With DFT (PBEsol), we obtain for La/W co-substituted anatase TiO2 with 2 La and 1 W on the Ti sublattice per 8 f.u. (lowest in energy of the arrangements tried, cell shape and volume relaxed, space group P1, parent anatase cell axes with a ≤ b) (remark: not checked against measurements; the anatase cell is probably only metastable; the anatase cell is partly reconstructed; includes local shifts around the defects) an average Ti polar off-centering along a of 0.002 Å, an average Ti polar off-centering along b of 0.004 Å, a polar displacement parallel to c averaged over titanium sites of 0.004 Å and a P_ion (formal charges) of 3.0 μC cm⁻².

With r²SCAN+rVV10, we obtain for rutile TiO2 codoped with 1 In_Ti and 1 Ta_Ti per 16 f.u. (most stable of the configurations tested, unstressed, monoclinic Cm, axes as in ideal rutile with a ≤ b) (remark: not checked against measurements; the rutile cell can't hold a distortion that may lower it; functionals disagree on how polar it is; undoped rutile TiO2 comes out much too soft; includes local shifts around the defects) an average Ti polar off-centering along a of 0.008 Å, an average Ti polar off-centering along b of 0.008 Å and a polar displacement parallel to c averaged over titanium sites of 0.022 Å.

Calculations on rutile TiO2:B (3 B_Ti + 1 B_i per 16 f.u.) (minimum-energy configuration among those examined, no residual stress, sp. gr. P1, rutile parent-cell axes (a ≤ b)) with DFT (LDA) (remark: not checked against measurements; the rutile cell can't hold a distortion that may lower it; undoped rutile TiO2 comes out much too soft; includes local shifts around the defects) yield an average Ti polar off-centering along a of 0.068 Å, an average Ti polar off-centering along b of 0.030 Å and a polar displacement parallel to c averaged over titanium sites of 0.028 Å.

Calculations on anatase TiO2 with 1 V for Ti and 1 N for O in 16 formula units (lowest arrangement found, stress-free, space group Pm, the ideal anatase cell's axes a ≤ b) with DFT (PBEsol) (remark: not checked against measurements; includes local shifts around the defects) yield an average Ti polar off-centering along a of 0.000 Å, an average Ti polar off-centering along b of 0.003 Å, a polar displacement parallel to c averaged over titanium sites of 0.003 Å and a P_ion (formal charges) of 4.6 μC cm⁻².